An O atom (neighbours Zn at 1.96 Å (which has 5 O), In at 2.09 Å (5 O), In at 2.14 Å (5 O), In at 2.40 Å (6 O)) in a-In–Ga–Zn–O with cation ratio In:Ga:Zn = 5:1:6 (defect-free cell from quench 7, reconstructed into a lower-energy geometry, 1 eV spectral smearing, energy scale anchored to the experimental peak of ZnO) was studied in r²SCAN with a full core hole (remark: such values missed their lab check; a learned potential made the glass), where its position of the 5th of 5 absorption peaks at the O K edge equals 546.9 eV.